First-principles data

## bixbyite In<sub>2</sub>O<sub>3</sub>, tin incorporated on the indium sublattice complexed with a native oxygen interstitial, charge 0, spin 1/2, on the In site with 6 O at a mean 2.19 Å, about C1 symmetry, nucleus: In with 6 O at 2.11 to 2.22 Å, 2.11 Å from the atom with the most spin
HSE06 results
remark: this charge is never the stable one; the isotropic part lacks core polarization
A(¹¹⁵In) principal value (smallest in magnitude): -73.6 MHz
A(¹¹⁵In) principal value (second largest in magnitude): -74.2 MHz
A(¹¹⁵In) principal value (largest in magnitude): -80.5 MHz